Calculated properties

Task: estimate the PBEsol result for a (010) slab of Zr<sub>2</sub>Ru<sub>3</sub>PdSi<sub>3</sub> [Amm2] (21.7 Å thick layer).
Answer: E<sub>surf</sub> 2.5 J m-2

Q: What does HSEsol give for a (10-10) slab of La<sub>3</sub>Pt<sub>2</sub>NiSn<sub>3</sub> [P-62m] (13.1 Å thick layer) (remark: doubtful: it includes the strain energy of another functional's geometry)?
A: The E<sub>surf</sub> is 1.3 J m-2.

Q: What does Stillinger-Weber (force field) give for a (110) slab of ordered Hg<sub>0.5</sub>Zn<sub>0.5</sub>Te [I-42d] (11.1 Å thick layer)?
A: The E<sub>surf</sub> is 0.6 J m-2.

Q: What does EAM (force field) give for a (11-20) slab of Ta<sub>3</sub>W<sub>2</sub>Mo [P3m1] (6.8 Å thick layer)?
A: The E<sub>surf</sub> is 2.2 J m-2.

Q: What does HSE12 give for a (100) slab of TiRh<sub>5</sub>Zn<sub>2</sub> [I4/mmm] (7.8 Å thick layer) (remark: doubtful: it includes the strain energy of another functional's geometry)?
A: The E<sub>surf</sub> is 2.2 J m-2.

Task: estimate the r2SCAN result for a (001) slab of TiNiSi-type YPdAl (15.3 Å thick layer).
Answer: E<sub>surf</sub> 1.5 J m-2

Q: What does r2SCAN give for a (110) slab of Fr<sub>2</sub>TeS<sub>2</sub> [Cmc2<sub>1</sub>] (6.4 Å thick layer)?
A: The E<sub>surf</sub> is 0.2 J m-2.

Task: estimate the vdW-DF3-opt2 result for a (100) slab of Pd<sub>3</sub>Au<sub>3</sub>Cu<sub>2</sub> [Immm] (3.9 Å thick layer) (remark: doubtful: it includes the strain energy of another functional's geometry).
Answer: E<sub>surf</sub> 1.7 J m-2

Q: What does MACE-MPA-0 (machine-learned potential) give for a (110) slab of Hf<sub>5</sub>Pd<sub>3</sub> [P4/mmm] (11.4 Å thick layer)?
A: The E<sub>surf</sub> is 1.5 J m-2.

Q: What does r2SCAN give for the (100) surface of tetragonal Ni2TmP2 [I4/mmm] (thickness t = 3.8 Å)?
A: The E<sub>surf</sub> is 1.5 J m-2.

Task: estimate the r2SCAN+SOC result for the (001) surface of CuSn2 [Pnma] (5.9 Å film).
Answer: E<sub>surf</sub> 0.4 J m-2

Task: estimate the PBEsol result for a (110) slab of RuPtZnAl [F-43m] (12.7 Å thick layer).
Answer: E<sub>surf</sub> 2.2 J m-2